Q: What does r2SCAN+rVV10 give for MoMn3As3 in No. 12?
A: The maximum on-site magnetic moment is 3.90 μB and the FM stabilisation energy against the most favourable competing order is -49.7 meV per magnetic atom.